DFT results

cubic boron nitride, interstitial boron, net charge -1, Cs with pseudo-C2v symmetry by RPBE at r2SCAN's lattice → length of the defect's B-N bond 1.326 angstrom